First-principles data

Task: estimate the PBEsol result for the band of the C-H stretch of CH3 bonded to Si (one mode per cell) on amorphous SiO2 with 4.1 Si-CH3 per nm² (supercell cross-section 1.5 nm²) (remark: not checked against measurements; one small patch, and a learned potential made the glass; rough, from few k-points).
Answer: infrared intensity per cell, sum of the two in-plane polarizations 4.0 km/mol

Q: What does PBEsol give for the band of the bend of SiH bonded to Ge and two Si (2 modes per cell) at the reacting site after the step GeH4(g) → GeH3* + H* (at the two atoms of one dimer (bare Si and bare Ge)) on otherwise H-covered Si(001)-2×1 (2.4 nm² cell) (remark: not checked against measurements; the product may have lower forms; rough, from few k-points)?
A: The infrared intensity per cell, sum of the two in-plane polarizations is 610 km/mol.